compound & symmetry & case & theory & surface energy [J/m²] \\
\hline
SrGeF (11-20) surface & R-3m, No. 166 & film 6.1 angstroms in thickness & PET-MAD-S 1.6 (machine-learned potential) & 0.67 \\
AuCu2SiS4 (100) surface & I-42m, No. 121 & film 5.4 angstroms in thickness & r2SCAN & 0.52 \\